DFT results

HCl-adsorbed MgO(100) (surface density 8.5 HCl nm⁻², no preadsorbed species), 1.41 nm² cell
functional: r2SCAN+rVV10
remark: a rebuilt layer, which a real surface needn't reach; from a provisional projection
mean ICOHP per H–O bond, added H with 1 O neighbours: -9.52 eV
⟨ICOBI⟩(H–O), added H, CN_O = 1: 0.78

a rearranged form of amorphous Ta2O5 with OH, after adsorbing 0.8 HF per nm², 1.27 nm² cell
functional: r2SCAN+rVV10
remark: from a provisional projection; one patch of a glass that a learned potential made
mean ICOHP per H–O bond, added H with 1 O neighbours: -9.37 eV
⟨ICOBI⟩(H–O), added H, CN_O = 1: 0.77

hydroxyl-covered (111) facet of bixbyite-structured In₂O₃ carrying 3.4 bridged OH groups per square nanometer, after taking up 2.3 HCl per square nanometer, 1.78 nm² cell
functional: r2SCAN+rVV10
remark: a rebuilt layer, which a real surface needn't reach; from a provisional projection
mean ICOHP per H–O bond, added H with 1 O neighbours: -9.00 eV
⟨ICOBI⟩(H–O), added H, CN_O = 1: 0.75

a rearranged form of amorphous InGaZnO4 with OH, after adsorbing 3.4 HCl per nm², 1.16 nm² cell
functional: r2SCAN+rVV10
remark: a rebuilt layer, which a real surface needn't reach; from a provisional projection; one patch of a glass that a learned potential made
mean ICOHP per H–O bond, added H with 1 O neighbours: -8.88 eV
⟨ICOBI⟩(H–O), added H, CN_O = 1: 0.70

initially bare amorphous Al2O3, after adsorbing 5.4 HCl per nm², 1.11 nm² cell
functional: r2SCAN+rVV10
remark: a rebuilt layer, which a real surface needn't reach; from a provisional projection; one patch of a glass that a learned potential made
mean ICOHP per H–O bond, added H with 1 O neighbours: -8.96 eV
⟨ICOBI⟩(H–O), added H, CN_O = 1: 0.75

F-containing a-HfO₂ with 1.7 HF/nm² adsorbed (rearranged structure), 1.20 nm² cell
functional: r2SCAN+rVV10
remark: a rebuilt layer, which a real surface needn't reach; from a provisional projection; one patch of a glass that a learned potential made
mean ICOHP per H–O bond, added H with 1 O neighbours: -8.99 eV
⟨ICOBI⟩(H–O), added H, CN_O = 1: 0.74

GaN(0001) with 75% of the surface Ga atoms terminated by OH and 25% by H₂O, after adsorption of 1.0 HCl/nm², 1.05 nm² cell
functional: r2SCAN+rVV10
remark: from a provisional projection; the polar slab has an unscreened field; the starting surface has a lower form
mean ICOHP per H–O bond, added H with 1 O neighbours: -9.04 eV
⟨ICOBI⟩(H–O), added H, CN_O = 1: 0.72

otherwise bare anatase TiO₂(101) slab carrying 7.8 adsorbed HBr per nm², 1.16 nm² cell
functional: r2SCAN+rVV10
remark: a rebuilt layer, which a real surface needn't reach; from a provisional projection
mean ICOHP per H–O bond, added H with 1 O neighbours: -8.99 eV
⟨ICOBI⟩(H–O), added H, CN_O = 1: 0.72

otherwise bare Y₂O₃(111) slab in the bixbyite structure carrying 3.1 adsorbed HCl per nm², 1.94 nm² cell
functional: r2SCAN+rVV10
remark: a rebuilt layer, which a real surface needn't reach; from a provisional projection
mean ICOHP per H–O bond, added H with 1 O neighbours: -9.35 eV
⟨ICOBI⟩(H–O), added H, CN_O = 1: 0.82

HBr-adsorbed α-quartz SiO₂(0001) (2.8 molecules/nm², initially bare with Si–O–Si termination), 1.44 nm² cell
functional: r2SCAN+rVV10
remark: a rebuilt layer, which a real surface needn't reach; from a provisional projection
mean ICOHP per H–O bond, added H with 1 O neighbours: -9.52 eV
⟨ICOBI⟩(H–O), added H, CN_O = 1: 0.73

hydroxylated wurtzite ZnO(0001) with 5.6 bridging OH per nm², after adsorbing 7.4 HF per nm², 1.08 nm² cell
functional: r2SCAN+rVV10
remark: a rebuilt layer, which a real surface needn't reach; from a provisional projection; the polar slab has an unscreened field
mean ICOHP per H–O bond, added H with 1 O neighbours: -9.10 eV
⟨ICOBI⟩(H–O), added H, CN_O = 1: 0.72